LiTi₂VN₄ (R3̄m) by r²SCAN => volumetric mass density 4.62 g/cm^3, formation energy ΔE_cp relative to the most competing phases 49 meV atom⁻¹, cohesion energy 5.85 eV/atom, Fermi-level density of states 0.18 per eV per atom
CoSnO4 (Pbcn) by r2SCAN+U+rVV10 => volumetric mass density 6.55 g/cm^3, formation energy ΔE_cp relative to the most competing phases 100 meV atom⁻¹
AuInSe2 (P42/m) by r²SCAN => volumetric mass density 6.02 g/cm^3, cohesion energy 3.16 eV/atom
In₂W₂O₅ (P2₁/c) by r²SCAN => volumetric mass density 8.53 g/cm^3, formation energy ΔE_cp relative to the most competing phases 35 meV atom⁻¹, cohesion energy 5.60 eV/atom, Fermi-level density of states 0.31 per eV per atom
SrZr(BO3)2 (R-3c) by r²SCAN => volumetric mass density 4.00 g/cm^3, formation energy ΔE_cp relative to the most competing phases -4 meV atom⁻¹, cohesion energy 6.83 eV/atom
NaNbN₂ (R3̄m) by r²SCAN => volumetric mass density 5.02 g/cm^3, formation energy ΔE_cp relative to the most competing phases 12 meV atom⁻¹, cohesion energy 5.26 eV/atom
InTaS₄ (P1) by r2SCAN+rVV10 => volumetric mass density 5.31 g/cm^3, formation energy ΔE_cp relative to the most competing phases 40 meV atom⁻¹, cohesion energy 4.79 eV/atom, Fermi-level density of states 0.17 per eV per atom
6H-perovskite Ba₃CuRu₂O₉ (Cmcm) by r²SCAN => volumetric mass density 6.66 g/cm^3, formation energy ΔE_cp relative to the most competing phases -37 meV atom⁻¹, cohesion energy 5.21 eV/atom